DFT results

crystal & space group & functional & result \\
\hline
CrNi3Se2S2 & Cmm2 & r²SCAN & computed electronic band gap 0.00 eV \\
YZrSbO$_{6}$ & P$\bar{3}$1c & r²SCAN & cell volume per atom 13.3 Å³ per atom \\